formula	system	theory	remark	result
dissociation of adsorbed SiBr2Cl2 into SiBr2Cl* and Cl* on Si-terminated C54 TiSi2(111)	-	optB88-vdW//rev-vdW-DF2	the same calculation in rev-vdW-DF2 missed its lab check	transition-state energy relative to the adsorbed reactant 0.57 eV; apparent activation energy relative to the gas-phase reactant 0.01 eV
Mo(OH)Cl4* → MoCl4* + OH* on the Mo/N-terminated β-Mo2N(001) surface	-	optB88-vdW//rev-vdW-DF2	the same calculation in rev-vdW-DF2 missed its lab check	transition-state energy relative to the adsorbed reactant 0.82 eV
dissociation step *Ru(CH3)(CO) → *Ru(CH3) + *CO on the (0001) facet of Ru	-	RPBE//rev-vdW-DF2	-	transition-state energy relative to the adsorbed reactant 0.28 eV
N(CH3)2 loss from surface-bound Al(N(CH3)2), with both fragments remaining adsorbed, on Al/Sc-terminated Al3Sc(111)	-	RPBE//rev-vdW-DF2	-	transition-state energy relative to the adsorbed reactant 0.86 eV
the reaction cyclo[CCHCHCHCHCH]* → cyclo[CCCHCHCHCH]* + H* on Ir(111)	-	optB88-vdW//rev-vdW-DF2	the same calculation in rev-vdW-DF2 missed its lab check	transition-state energy relative to the adsorbed reactant 0.84 eV
reaction Mo((CH3)3CN)2(N(CH3)2)2* → Mo((CH3)3CN)(N(CH3)2)2* + (CH3)3CN* on Mo(110)	-	optB88-vdW//rev-vdW-DF2	the same calculation in rev-vdW-DF2 missed its lab check	transition-state energy relative to the adsorbed reactant 0.44 eV; apparent activation energy relative to the gas-phase reactant -4.24 eV
Cl-transfer step from adsorbed BH2Cl to the Ni(111) surface, BH2Cl* → BH2* + Cl*	-	r2SCAN+rVV10//rev-vdW-DF2	the same calculation in rev-vdW-DF2 missed its lab check	transition-state energy relative to the adsorbed reactant 0.28 eV; apparent activation energy relative to the gas-phase reactant -1.98 eV
elementary step SiF2I2* + * → SiFI2* + F* on CoSi2(111) with Si termination	-	RPBE//rev-vdW-DF2	the path may rise further; only an estimate, as no saddle converged; the reactant is unbound in this method, so this means little	transition-state energy relative to the adsorbed reactant 1.28 eV
decomposition PtF6* → PtF5* + F* over Si-terminated PtSi(011), indexed with b < a < c	-	optB88-vdW//rev-vdW-DF2	the same calculation in rev-vdW-DF2 missed its lab check; it probably has a faster way to split; further bonds break past the saddle	transition-state energy relative to the adsorbed reactant 0.01 eV; apparent activation energy relative to the gas-phase reactant -6.61 eV
the reaction Ni(CH2CHCH2)(Cp)* → Ni(Cp)* + CH2CHCH2* on Ni/Si-terminated NiSi(111)	-	optB88-vdW//rev-vdW-DF2	the same calculation in rev-vdW-DF2 missed its lab check	transition-state energy relative to the adsorbed reactant 0.48 eV; apparent activation energy relative to the gas-phase reactant -1.56 eV
dissociation step *CCHCHCCHCHCHCO → *CHCHCHCCHCHC + *CO on the (211) facet of Rh	-	r2SCAN+rVV10//rev-vdW-DF2	the same calculation in rev-vdW-DF2 missed its lab check; the slab's lower magnetic state isn't used	transition-state energy relative to the adsorbed reactant 0.33 eV
surface dissociation step CH3CCH3* + * → CH3CCH2* + H* on N/Ti-terminated TiN(100)	-	RPBE//rev-vdW-DF2	-	transition-state energy relative to the adsorbed reactant 0.94 eV
the reaction C2H5* → C2H4* + H* on Al-terminated θ-CuAl2(001) precovered with 10.9 N per nm²	1.46 nm² cell	r2SCAN+rVV10//rev-vdW-DF2	the same calculation in rev-vdW-DF2 missed its lab check on clean surfaces' barriers; the surface itself rearranges; may include a further rebuilding of the surface	transition-state energy relative to the adsorbed reactant 1.60 eV; reverse barrier referenced to the products adsorbed separately 0.42 eV; difference in gas-referenced transition-state energy between the covered and clean surfaces (covered − clean) 0.49 eV